formula & space group & theory & remark & result \\
\hline
AgInLaZn & F-43m, cubic & vdW-DF3-opt2 & - & ΔHf -0.40 eV per atom \\
ZrMo2O8 & Pmn21 & GGA-PBEsol & - & minimum optical phonon frequency ω_min at the Γ point (imaginary modes negative) 28.17 1/cm; average high-frequency dielectric constant 3.753; directionally averaged long-wavelength refractive index 1.937 \\
CsCl-type InLa & - & GGA-PBEsol & without LO-TO splitting & highest-frequency Γ mode without LO–TO splitting 104 1/cm \\
Ag₂MnPbSe₄ & I-42m, tetragonal & WC & doubtful: it relaxed to a cell whose proportions differ from the given one's by over 8% & V/N 27.1 Å3/atom \\